| Formula | System | Functional | Remark | Bader charge on the attacked S atom [e] | Partial charge (Bader) on the leaving S [e] | Bader charge of the molecule's attacking hydrogen [e] | Bader effective charge of the H atom that undergoes transfer [e] |
|---|---|---|---|---|---|---|---|
| vitreous GeS₂ | reaction S-S + H2 → S-H + H-S of one molecule with one S-S bond, at one 2.05 Å bond picked for a low transition state and as typical, with the attacked S bonded to 1 S and 1 Ge, and the leaving S to 1 S and 1 Ge at an angle of 100° to the bond, at the transition state | r²SCAN+rVV10 | a learned potential made the glass; other bonds change too | -0.22 | -0.69 | -0.18 | 0.17 |